Calculated properties

Within HSE06 hybrid DFT, triclinic C17H19ClN2Ti [P-1, #2] is found to have a calculated E_g of 2.52 eV.
monoclinic NaS3 [P21/c, #14] was studied in r²SCAN shifted to the HSE06 gap, where its long-wavelength refractive index equals 2.44, its ε_inf equals 5.96, its real refractive index (589 nm) equals 3.06, its long-wavelength birefringence equals 0.564, its birefringence value (Δn) at λ = 589 nm equals 1.318 and its threshold energy for direct absorption of 1 per micrometer equals 1.43 eV.
Within r2SCAN meta-GGA, MnNi14Ir [Amm2] is found to have an occupation n_3d per Mn atom of 5.7, a manganese 3d band centre (filled states only, Fermi level at zero) of -2.78 eV, an occupation n_3d per Ni atom of 8.8, a nickel 3d band centre (filled states only, Fermi level at zero) of -2.29 eV, an occupation n_5d per Ir atom of 8.1 and an iridium 5d band centre (filled states only, Fermi level at zero) of -3.66 eV.
tetragonal MgMnPd2 [P4/mmm, #123] was studied in r2SCAN meta-GGA, where its μ_0M equals 0.89 T and its P(E_F) equals -28 %.
Within r2SCAN meta-GGA, tetragonal Cu2PdSnS4 [I-42m, #121] is found to have an average QTAIM atomic volume of Cu of 13.3 Å³, an average QTAIM atomic volume of Pd of 20.1 Å³, an average QTAIM atomic volume of Sn of 19.1 Å³ and an average QTAIM atomic volume of S of 23.2 Å³.
tetragonal YRh2In [P4/mmm, #123] was studied in r2SCAN meta-GGA, where its L* (CIELAB colour) equals 80, its redness (a*) equals -3, its CIELAB b* (+ yellow, − blue) equals 8 and its chroma C* equals 9.
Within r2SCAN meta-GGA, MnRu6Ga5 [Cmmm] (remark: metallic, and in good metals electrons carry most of the heat) is found to have a B/G ratio of 2.02, a longitudinal wave speed c_L of 5.97 km/s, a transverse sound velocity of 3.26 km/s, an average elastic wave velocity v_m of 3.64 km/s, a Debye temperature T_D of 456 K and a κ_ph,min of 1.2 W/m·K.
Within r²SCAN+SOC, tetragonal Na4ZrMo4O16 [I41/a, #88] is found to have an electronic band gap at the r2SCAN+SOC level of 4.04 eV.
Within r2SCAN meta-GGA, monoclinic Na3Sr2TaS6 [C2/m, #12] is found to have an occupation n_5d per Ta atom of 3.4, an occupation n_3p per S atom of 5.1 and a normalized first moment of the occupied S 3p projected density of states about the VBM of -1.52 eV.
monoclinic Ca2CrO4 [C2, #5] was studied in r²SCAN+U, where its energy above hull (E_hull) equals 31 meV/atom and its crystal density equals 3.98 g cm⁻³.
orthorhombic Cs3Cu2Cl7 [Ccce, #68] was studied in r²SCAN+rVV10, where its calculated E_g equals 0.87 eV.
orthorhombic YMg6Cu6 [Immm, #71] was studied in r2SCAN meta-GGA, where its average QTAIM atomic volume of Y equals 18.1 Å³, its average QTAIM atomic volume of Mg equals 7.4 Å³ and its average QTAIM atomic volume of Cu equals 25.3 Å³.
Tl2SrFe3F12 [C2/m] was studied in r²SCAN+U, where its calculated minimum vertical gap between the valence and conduction bands equals 0.56 eV and its calculated electronic band gap E_g with SOC included equals 0.56 eV.
Within r2SCAN meta-GGA, orthorhombic HfPd6Zn5 [Cmmm, #65] (remark: metallic, and in good metals electrons carry most of the heat) is found to have a B/G ratio of 2.91, a longitudinal wave speed c_L of 4.64 km/s, a transverse sound velocity of 2.25 km/s, an average elastic wave velocity v_m of 2.53 km/s, a Debye temperature T_D of 308 K and a κ_ph,min of 0.85 W/m·K.
Within r2SCAN meta-GGA, CuMgScSe3 [P21/m] is found to have a hole mass along the b-axis of 0.26 m0, a hole band mass in a direction inclined at 2° to [100] of 2.5 m0 and a hole eff. mass (2° from ab-plane normal) of 45 m0.
hexagonal Ca5Cr3O12Cl [P63, #173] was studied in r²SCAN+U, where its electron effective mass equals 17.00 m0.